{"formula": "ZnLa6Si2", "sg": "Immm, No. 71", "xc": "r²SCAN", "interband ε2 (0.5 eV)": 76, "interband ε2 (0.75 eV)": 49, "interband ε2 (1 eV)": 39, "interband ε2 (1.25 eV)": 35, "interband ε2 (1.5 eV)": 26, "interband ε2 (2 eV)": 22}
{"formula": "RbAsO2", "sg": "Pbcm, No. 57", "xc": "r²SCAN", "gap slope with pressure [meV/GPa]": -50.9, "computed gap slope with log volume [eV]": 0.93, "computed least direct gap slope with log volume [eV]": 0.83, "hydrostatic bulk modulus [GPa]": 18.2}
{"formula": "CuFrF5", "sg": "Immm, No. 71", "xc": "r²SCAN", "mean Bader charge (Fr) [e]": 0.97, "mean Bader charge (Cu) [e]": 1.82, "mean Bader charge (F) [e]": -0.56}
{"formula": "ScY2La9", "sg": "P4/mmm, No. 123", "xc": "r²SCAN", "elastic constant (C11) [GPa]": 45.0, "elastic constant (C12) [GPa]": 18.1, "elastic constant (C13) [GPa]": 16.5, "elastic constant (C33) [GPa]": 39.4, "elastic constant (C44) [GPa]": 26.7, "elastic constant (C66) [GPa]": 26.4}
{"formula": "Y5Bi4Te", "sg": "Immm", "xc": "r²SCAN+rVV10", "nearest neighbours (Y–Bi) [Å]": 3.10, "nearest neighbours (Y–Te) [Å]": 3.13}
{"formula": "C6H4N2O7U", "sg": "C2, No. 5", "xc": "r²SCAN+rVV10", "energy above hull [meV/atom]": 192, "cohesive energy [eV/atom]": 5.59, "density [g/cm³]": 3.00, "formation energy with spin-orbit coupling [eV/atom]": -1.038}
{"formula": "Ag2Pd", "sg": "C2/m, No. 12", "xc": "r²SCAN", "states at the Fermi level [per eV per atom]": 0.29}
{"formula": "SrZnSe2O6", "sg": "P2_1/c, No. 14", "xc": "r²SCAN", "computed least direct gap slope with log volume [eV]": 1.04, "hydrostatic bulk modulus [GPa]": 29.8}
{"formula": "RbNiVS3", "sg": "P21/m", "xc": "r²SCAN", "electrons per atom (filled shells, Rb 4p)": 6.0, "band centre from the Fermi level (filled shells, Rb 4p) [eV]": -11.33, "electrons per atom (filled shells, Ni 3d)": 8.7, "band centre from the Fermi level (filled shells, Ni 3d) [eV]": -2.23, "electrons per atom (filled shells, V 3d)": 3.7, "band centre from the Fermi level (filled shells, V 3d) [eV]": -2.11}
{"formula": "Ru2VTi3", "sg": "P4/mmm, No. 123", "xc": "r²SCAN", "colour CIELAB (L*)": 81, "colour CIELAB (a*)": -1, "colour CIELAB (b*)": 2, "colour CIELAB (C*)": 2}
{"formula": "ZrHfMg3", "sg": "P6_3mc, No. 186", "xc": "r²SCAN", "unscreened plasma energy of free electrons [eV]": 3.64, "least unscreened plasma energy over polarisations [eV]": 2.68, "lowest plasmon [eV]": 13.71, "plasmonic quality −ε1/ε2 at 633 nm": 0.54, "sunlight absorbed by an opaque piece [%]": 31, "daylight through a 10 nm film [%]": 22}
{"formula": "InPd", "sg": "P2_13, No. 198", "xc": "r²SCAN", "nearest neighbours (Pd–In) [Å]": 2.75}